## La₂AgSe [Cmcm]
r2SCAN+rVV10 results
electric field gradient Vzz at Ag: -13.4 ×10²¹ V/m²
Ag-site field-gradient asymmetry parameter: 0.45
electric field gradient Vzz at Se: 0.93 ×10²¹ V/m²
Se-site field-gradient asymmetry parameter: 0.92

## Mg₃Au₂Ga [Immm]
r2SCAN results
electric field gradient Vzz at Ga: -3.08 ×10²¹ V/m²
Ga-site field-gradient asymmetry parameter: 0.30
magnitude of the Ga quadrupole coupling constant: 12.7 MHz
highest-frequency Ga NQR line: 6.46 MHz

## ZrSeI [Pmmn]
r2SCAN+rVV10 results
electric field gradient Vzz at I: -31.1 ×10²¹ V/m²
I-site field-gradient asymmetry parameter: 0.12
magnitude of the I quadrupole coupling constant: 517 MHz
highest-frequency I NQR line: 155 MHz

## Y5O4(TeO3)2Br3 [C2/m]
r2SCAN results
electric field gradient Vzz at Te: -48.3 ×10²¹ V/m²
Te-site field-gradient asymmetry parameter: 0.17

## C₂₀H₂₀Cl₂N₄PtS₄ [P-1]
r2SCAN+rVV10 results
electric field gradient Vzz at Cl: -2.44 ×10²¹ V/m²
Cl-site field-gradient asymmetry parameter: 0.34
magnitude of the Cl quadrupole coupling constant: 4.82 MHz
highest-frequency Cl NQR line: 2.45 MHz

## TiCu₄ZnGa₂ [P4/mmm]
r2SCAN results
electric field gradient Vzz at Ti: 1.11 ×10²¹ V/m²
Ti-site field-gradient asymmetry parameter: 0.00
magnitude of the Ti quadrupole coupling constant: 6.61 MHz
highest-frequency Ti NQR line: 1.42 MHz
electric field gradient Vzz at Cu: -1.01 ×10²¹ V/m²
Cu-site field-gradient asymmetry parameter: 0.36

## NaLiCoBr₄ [I-4]
r2SCAN+U+rVV10 results
electric field gradient Vzz at Na: 0.72 ×10²¹ V/m²
Na-site field-gradient asymmetry parameter: 0.00
magnitude of the Na quadrupole coupling constant: 1.81 MHz
highest-frequency Na NQR line: 0.903 MHz
electric field gradient Vzz at Li: 0.056 ×10²¹ V/m²
Li-site field-gradient asymmetry parameter: 0.00

## Ti₆ZnTe₂ [P-62m]
r2SCAN results
electric field gradient Vzz at Zn: -4.44 ×10²¹ V/m²
Zn-site field-gradient asymmetry parameter: 0.00
magnitude of the Zn quadrupole coupling constant: 13.1 MHz
highest-frequency Zn NQR line: 3.93 MHz
electric field gradient Vzz at Te: -0.29 ×10²¹ V/m²
Te-site field-gradient asymmetry parameter: 0.00

## TiRu₃P₂ [Pmc2₁]
r2SCAN results
electric field gradient Vzz at Ti: -1.35 ×10²¹ V/m²
Ti-site field-gradient asymmetry parameter: 0.54
magnitude of the Ti quadrupole coupling constant: 8.07 MHz
highest-frequency Ti NQR line: 1.68 MHz

## Li2B2O4(OH)4 [P21/c]
r2SCAN+rVV10 results
electric field gradient Vzz at Li: -0.052 ×10²¹ V/m²
Li-site field-gradient asymmetry parameter: 0.27
magnitude of the Li quadrupole coupling constant: 0.050 MHz
highest-frequency Li NQR line: 0.025 MHz
electric field gradient Vzz at B: -0.45 ×10²¹ V/m²
B-site field-gradient asymmetry parameter: 0.42

## La₂Pd₄CuGe₃ [P-4m2]
r2SCAN results
electric field gradient Vzz at La: -3.01 ×10²¹ V/m²
La-site field-gradient asymmetry parameter: 0.48
magnitude of the La quadrupole coupling constant: 15.0 MHz
highest-frequency La NQR line: 3.13 MHz
electric field gradient Vzz at Cu: 4.01 ×10²¹ V/m²
Cu-site field-gradient asymmetry parameter: 0.00

## C₁₂H₁₂EuNaO₁₂ [C222₁]
r2SCAN+rVV10 results
electric field gradient Vzz at Na: -0.69 ×10²¹ V/m²
Na-site field-gradient asymmetry parameter: 0.06
magnitude of the Na quadrupole coupling constant: 1.74 MHz
highest-frequency Na NQR line: 0.869 MHz

## TiPtGa [P6₃/mmc]
r2SCAN results
electric field gradient Vzz at Ti: -3.83 ×10²¹ V/m²
Ti-site field-gradient asymmetry parameter: 0.00
magnitude of the Ti quadrupole coupling constant: 22.9 MHz
highest-frequency Ti NQR line: 4.90 MHz
electric field gradient Vzz at Ga: 10.1 ×10²¹ V/m²
Ga-site field-gradient asymmetry parameter: 0.00

## KGaAsH [P3m1]
r2SCAN results
electric field gradient Vzz at K: -0.068 ×10²¹ V/m²
K-site field-gradient asymmetry parameter: 0.00
magnitude of the K quadrupole coupling constant: 0.099 MHz
highest-frequency K NQR line: 0.050 MHz
electric field gradient Vzz at Ga: -2.94 ×10²¹ V/m²
Ga-site field-gradient asymmetry parameter: 0.00

## YMgGa3 [I-4m2]
r2SCAN results
electric field gradient Vzz at Y: 4.30 ×10²¹ V/m²
Y-site field-gradient asymmetry parameter: 0.00
electric field gradient Vzz at Mg: -1.09 ×10²¹ V/m²
Mg-site field-gradient asymmetry parameter: 0.00
magnitude of the Mg quadrupole coupling constant: 5.24 MHz
highest-frequency Mg NQR line: 1.57 MHz

## Pd3AuBi [P21/m]
r2SCAN results
electric field gradient Vzz at Bi: 19.7 ×10²¹ V/m²
Bi-site field-gradient asymmetry parameter: 0.47
magnitude of the Bi quadrupole coupling constant: 201 MHz
highest-frequency Bi NQR line: 32.9 MHz

## MoSb [P4/nmm]
r2SCAN+rVV10 results
electric field gradient Vzz at Mo: -0.77 ×10²¹ V/m²
Mo-site field-gradient asymmetry parameter: 0.00
magnitude of the Mo quadrupole coupling constant: 0.407 MHz
highest-frequency Mo NQR line: 0.122 MHz
electric field gradient Vzz at Sb: -14.7 ×10²¹ V/m²
Sb-site field-gradient asymmetry parameter: 0.00

## Cs₂NaTlAs₂ [Ibam]
r2SCAN+rVV10 results
electric field gradient Vzz at Cs: -4.12 ×10²¹ V/m²
Cs-site field-gradient asymmetry parameter: 0.23
magnitude of the Cs quadrupole coupling constant: 0.342 MHz
highest-frequency Cs NQR line: 0.073 MHz
electric field gradient Vzz at Na: 0.80 ×10²¹ V/m²
Na-site field-gradient asymmetry parameter: 0.20

## Rb2LiTlBr5 [Cmc21]
r2SCAN+rVV10 results
electric field gradient Vzz at Li: 0.096 ×10²¹ V/m²
Li-site field-gradient asymmetry parameter: 0.39
magnitude of the Li quadrupole coupling constant: 0.093 MHz
highest-frequency Li NQR line: 0.048 MHz
electric field gradient Vzz at Tl: -10.1 ×10²¹ V/m²
Tl-site field-gradient asymmetry parameter: 1

## Sr2Au2Pb [Cmmm]
r2SCAN results
electric field gradient Vzz at Sr: 1.17 ×10²¹ V/m²
Sr-site field-gradient asymmetry parameter: 0.46
magnitude of the Sr quadrupole coupling constant: 8.61 MHz
highest-frequency Sr NQR line: 1.41 MHz
electric field gradient Vzz at Pb: 21.3 ×10²¹ V/m²
Pb-site field-gradient asymmetry parameter: 0.76

## Cs3TlSe3 [C2/m]
r2SCAN+rVV10 results
electric field gradient Vzz at Tl: 23.4 ×10²¹ V/m²
Tl-site field-gradient asymmetry parameter: 0.60

## TlAl(BO₃)₂ [R-3]
r2SCAN results
electric field gradient Vzz at Tl: -8.02 ×10²¹ V/m²
Tl-site field-gradient asymmetry parameter: 0.00
electric field gradient Vzz at Al: -0.178 ×10²¹ V/m²
Al-site field-gradient asymmetry parameter: 0.00
magnitude of the Al quadrupole coupling constant: 0.630 MHz
highest-frequency Al NQR line: 0.189 MHz

## TaFeSi [Cmcm]
r2SCAN results
electric field gradient Vzz at Ta: 10.9 ×10²¹ V/m²
Ta-site field-gradient asymmetry parameter: 0.25
magnitude of the Ta quadrupole coupling constant: 833 MHz
highest-frequency Ta NQR line: 177 MHz
electric field gradient Vzz at Fe: 1.29 ×10²¹ V/m²
Fe-site field-gradient asymmetry parameter: 0.99

## Ca₃RuO₆ [R-3]
r2SCAN results
electric field gradient Vzz at Ca: -1.91 ×10²¹ V/m²
Ca-site field-gradient asymmetry parameter: 0.15
magnitude of the Ca quadrupole coupling constant: 1.89 MHz
highest-frequency Ca NQR line: 0.403 MHz

## TiNiRuIr [Pmmm]
r2SCAN results
electric field gradient Vzz at Ti: -1.18 ×10²¹ V/m²
Ti-site field-gradient asymmetry parameter: 0.39
magnitude of the Ti quadrupole coupling constant: 7.04 MHz
highest-frequency Ti NQR line: 1.49 MHz
electric field gradient Vzz at Ni: 1.11 ×10²¹ V/m²
Ni-site field-gradient asymmetry parameter: 0.57

## Ba₂Ni₅Zn₁₂ [R-3m]
r2SCAN results
electric field gradient Vzz at Ba: 13.5 ×10²¹ V/m²
Ba-site field-gradient asymmetry parameter: 0.00
magnitude of the Ba quadrupole coupling constant: 77.2 MHz
highest-frequency Ba NQR line: 38.6 MHz

## NiPdGaAl [P4mm]
r2SCAN results
electric field gradient Vzz at Ni: -0.06 ×10²¹ V/m²
Ni-site field-gradient asymmetry parameter: 0.00
magnitude of the Ni quadrupole coupling constant: 0.241 MHz
highest-frequency Ni NQR line: 0.120 MHz
electric field gradient Vzz at Pd: 0.87 ×10²¹ V/m²
Pd-site field-gradient asymmetry parameter: 0.00

## KGeNbO₅ [C2/c]
r2SCAN results
electric field gradient Vzz at K: 3.13 ×10²¹ V/m²
K-site field-gradient asymmetry parameter: 0.34
magnitude of the K quadrupole coupling constant: 4.56 MHz
highest-frequency K NQR line: 2.32 MHz
electric field gradient Vzz at Ge: -1.80 ×10²¹ V/m²
Ge-site field-gradient asymmetry parameter: 0.76

## Ba₃AgNbS₆ [R-3c]
r2SCAN+rVV10 results
electric field gradient Vzz at Nb: 0.90 ×10²¹ V/m²
Nb-site field-gradient asymmetry parameter: 0.00
magnitude of the Nb quadrupole coupling constant: 7.00 MHz
highest-frequency Nb NQR line: 1.17 MHz
electric field gradient Vzz at S: -1.85 ×10²¹ V/m²
S-site field-gradient asymmetry parameter: 0.28

## CaPb₂As₂ [R-3m]
r2SCAN+rVV10 results
electric field gradient Vzz at Ca: 0.36 ×10²¹ V/m²
Ca-site field-gradient asymmetry parameter: 0.00
magnitude of the Ca quadrupole coupling constant: 0.357 MHz
highest-frequency Ca NQR line: 0.077 MHz
electric field gradient Vzz at Pb: -11.2 ×10²¹ V/m²
Pb-site field-gradient asymmetry parameter: 0.00

## Pd₇Zn [Fm-3m]
r2SCAN results
electric field gradient Vzz at Zn: 0.00 ×10²¹ V/m²

## PbGd₂I₂ [P-3m1]
r2SCAN+rVV10 results
electric field gradient Vzz at Pb: -0.47 ×10²¹ V/m²
Pb-site field-gradient asymmetry parameter: 0.00
electric field gradient Vzz at Gd: 0.62 ×10²¹ V/m²
Gd-site field-gradient asymmetry parameter: 0.00
magnitude of the Gd quadrupole coupling constant: 19.2 MHz
highest-frequency Gd NQR line: 9.58 MHz